With r2SCAN, we obtain for ThCu4Si3 (P4/mmm, no. 123) a ⟨ε_2^inter⟩ (800–2500 nm) of 23. With r2SCAN, we obtain for ZrRuB4 (Pbam) a plasma energy ħω_p of 3.68 eV, a root-mean-square Fermi velocity of 4.55 ×10⁵ m/s, a ρλ of 17.5 ×10⁻¹⁶ Ω m², a lowest free-carrier plasma energy of 3.28 eV, a maximum Drude plasma frequency of 4.11 eV and a ρλ product along the best axis of 15.5 ×10⁻¹⁶ Ω m². With r2SCAN+rVV10 shifted to the HSE06 gap, we obtain for BaOsO4I (C2/m, no. 12) a theoretical absorption onset energy minus bandgap of 0.02 eV, a photon energy at which the direct absorption coefficient reaches 10 μm⁻¹ of 2.27 eV, an α at 589 nm (direct transitions only) of 1.2 per μm and an ideal solar cell efficiency for a 0.5 μm thick absorber with direct absorption only of 23.3 %. Calculations on Ca2AgSbSe4 (P2/m) with r2SCAN+rVV10 shifted to the HSE06 gap yield an index of refraction for 589 nm light polarized perpendicular to the bc-plane of 3.44, a refractive index n_b at 589 nm of 3.60 and a refractive index along the c axis at 589 nm of 3.71.